With r²SCAN, we obtain for LuRhGe in Pnma, No. 62 a dip position in the reflection spectrum of 620 nm and a R<sub>min</sub> at the reflectivity dip of 42 %. With r2SCAN+rVV10, we obtain for tetradymite-type Hf2PTe2 in R-3m an unscreened Drude plasma energy of 3.87 eV, a smallest principal Drude plasma energy ħω_p of 1.76 eV, a ħω of the lowest plasmon of 18.58 eV, a percentage of solar radiation absorbed by an opaque slab of 57 %, a daylight transmittance of a 10 nm film of 39 % and a hyperbolic bandwidth of 0.45 eV. With r2SCAN+rVV10, we obtain for CoPd2Te6 in P-31m a volume-specific absorption cross-section σ<sub>abs</sub>/V of a small sphere in H₂O (400–700 nm) of 16 μm²/μm³ and a volume-specific absorption cross-section σ<sub>abs</sub>/V of a small sphere in H₂O (700–1350 nm) of 4.1 μm²/μm³. Calculations on LaRhAl4Ge2 in P4/mmm with r²SCAN yield a bulk modulus B of 100 GPa. Calculations on GdCu<sub>2</sub>O<sub>4</sub> in C2/c, No. 15 with r2SCAN shifted to the HSE06 gap yield a n (λ = 589 nm, E at 56° to c) of 3.19, an index of refraction at 589 nm along a principal axis tilted 12° from a of 3.72 and a refractive index at 589 nm for light polarized along b of 4.25. With r²SCAN, we obtain for NdBN2 in R-3c (remark: 4f levels left out) a calculated smallest direct gap of 2.55 eV. Calculations on Sc4MgIr2Ga in R-3m with r²SCAN yield a free-carrier plasma frequency of 2.97 eV, an rms Fermi velocity ⟨v_F²⟩^(1/2) of 3.43 ×10⁵ m/s, an interconnect figure of merit ρλ of 20.4 ×10⁻¹⁶ Ω m², a lowest Drude plasma frequency of 2.49 eV, a Drude plasma energy (maximum over directions) of 3.19 eV and a ρ × λ (best axis) of 18.3 ×10⁻¹⁶ Ω m². Calculations on V4O7F5 in P1 with r2SCAN+U yield an average atomic basin volume of vanadium from Bader analysis of 6.6 Å^3, an average atomic basin volume of oxygen from Bader analysis of 14.2 Å^3 and an average atomic basin volume of fluorine from Bader analysis of 13.5 Å^3. Calculations on YbOBr in P4/nmm, No. 129 with r2SCAN+rVV10 yield an Yb 5d orbital occupancy per atom of 1.2, an Yb 5d-band center vs. VBM (occupied states) of -2.94 eV, an Yb 4f orbital occupancy per atom of 13.1, an Yb 4f-band center vs. VBM (occupied states) of -1.73 eV, an O 2p orbital occupancy per atom of 4.9 and an O 2p-band center vs. VBM (occupied states) of -2.56 eV. Calculations on Ta<sub>4</sub>SiC<sub>2</sub>As in P-6m2, No. 187 with r²SCAN yield a N(E<sub>F</sub>) with SOC of 0.23 per eV per atom. In experiments on BaSnO3 (Pm-3m), the density is 7.24 g/cm³. Calculations on BaSnO<sub>3</sub> in P2<sub>1</sub>/c, No. 14 with r²SCAN yield an energy above the convex hull of 118 meV/atom, an E<sub>coh</sub> per atom of 5.11 eV/atom, a crystallographic density D<sub>x</sub> of 6.67 g/cm³ and a formation energy with SOC of -2.341 eV/atom. With r2SCAN+U, we obtain for Y3MoO6 in R-3 an avg. Bader charge (Y) of 2.21 e, an avg. Bader charge (Mo) of 1.91 e and an avg. Bader charge (O) of -1.43 e.